Calculated properties

We ran LC-ωPBE-D3(BJ)/SMD//B3LYP-D4 on Ga-N bond breaking by HF(aq) in GaN modeled as a GaCl₂(H₂O)-NH₂ cluster (3 further explicit waters, etchant at 1 mol/L, a path on which the metal first binds the new group) (remark: this method missed its lab check; the change with temperature is unreliable; the metal has fewer neighbors than in many solids, so may react far more easily than its film; the metal may hold too few waters; ωB97M-V's barriers on metals are below measured ones) and found that its common logarithm of the transition-state theory (TST) rate per bond per second in 1 molar etchant at 80 °C is 4.4. When the v_{O}–Y_{Hf} center in monoclinic HfO₂ (on the O site with 3 Hf neighbours at a mean 2.08 Å, net spin 1 μB at charge 0 and 0 μB at charge -1) is calculated with DFT-r2SCAN (remark: the host also self-traps holes; such energies were too low in their lab check), the photon energy of vertical emission on hole capture at charge -1, if radiative is 2.90 eV. When Ni at the Rh/TiN coincidence phase boundary with (111) planes facing each other and N-terminated TiN (one solute atom per 1.00 nm², matched at 16:13 surface cells, rotated by 13.9°, TiN strained by -0.4% and -0.4%) is calculated with DFT-r2SCAN (remark: this method missed its lab check; an idealized interface, with no sites tried inside the TiN; the host has moments that may be an artifact), the free-surface minus interface segregation energy per solute atom (Rice-Wang, negative = embrittling), with the solute on the TiN fracture surface is 0.13 eV and the segregation-induced change in W_sep per unit area (solute staying on the TiN fracture surface) is 0.02 J m-2. We ran r2SCAN+rVV10 on the band of the Si-O stretch of OH bonded to Si (2 modes per cell) at the reacting site after the step Hf-O-H* + InMe3 → Hf-O-InMe2* + CH4 (earlier: HfCl4 binds at O-H and loses Cl as HCl, then H2O replaces the grafted group's Cl with OH, releasing HCl (three times)) on α-cristobalite SiO2(101) with 4.9 single silanols per nm² (1.6 nm² cell) (remark: not checked against measurements; the product may have lower forms) and found that its out-of-plane IR intensity per cell is 110 km/mol. We ran rev-vdW-DF2 on an ordered monolayer of the phosphonic acid C11H25O4P (R-PO(OH)2 → RPO3H* + ½ H2, R = 11-hydroxyundecyl) on bare Pt(111) (5 molecules per nm², 1 per cell) (remark: not checked against measurements; includes a rearrangement of the surface) and found that its energy of reaction per attached molecule starting from the unfunctionalised substrate and the gas (negative if downhill) is -1.73 eV and its areal reaction energy ΔE/A (uncoated surface and gas as reference, ΔE < 0 favorable) is -8.6 eV/nm². We ran DFT-r2SCAN on an H atom (of a hydroxyl; nearest O at 0.983 and 1.84 Å; its O has In at 2.29 Å (which has 6 O), In at 2.38 Å (5 O), In at 2.41 Å (6 O)) at interstitial H (charge -1; as a hydroxyl; nearest metals Ga at 2.3 Å, In at 2.8 Å, In at 2.8 Å, In at 2.9 Å and Ga at 2.9 Å) in amorphous In-Ga-Zn oxide (In:Ga:Zn = 2:3:1) (remark: such values missed their lab check, which had only other elements; a learned potential made the glass; metals trap two of the electrons, and in HSE06 such forms are almost never as stable as charge +1; includes a lasting rearrangement of the glass) and found that its NQCC C_Q for ²H is 0.235 MHz and its quadrupolar asymmetry is 0.04. We ran rev-vdW-DF2 on the band of the symmetric La-O stretch of OH bonded to Hf and two La (mixed with the antisymmetric La-O stretch of O bonded to Hf and three La; skeletal bend at Hf bonded to two Cl and four O; one mode per cell) at the reacting site after the step O-HfCl3* + H2O → O-HfCl2(OH)* + HCl (earlier: HfCl4 binds at O-H and loses Cl as HCl) on hexagonal La₂O₃(0001) hydroxylated to 10.0 OH groups per nm² (1.2 nm² cell) (remark: such values missed their lab check in r2SCAN+rVV10; one of several forms of this termination; the product may have lower forms; less sure, as it couples to atoms that were held) and found that its wave number (harmonic) is 314 cm-1. When a surface Ti atom (bonded to 8 Si, and to Cl of the adsorbate; 0.1 Å above the adsorbate-free surface's top heavy atom; one of 4 alike) beside reacted GeCl4 (split into Ge (on Si) and 4 × Cl (on Ti)) on pristine C54 TiSi₂(001) (coverage 0.64 per nm²) is calculated with r2SCAN ΔSCF on r2SCAN+rVV10 geometries (remark: its lab check passed, but had no case like this; the thin slab distorts; the surface is metastable, as it has a lower form; its calibration, in a metal, may not carry over; other products may be lower), the Ti 2p3/2 core-level binding energy relative to EF (calibrated against one experimental peak) is 454.24 eV.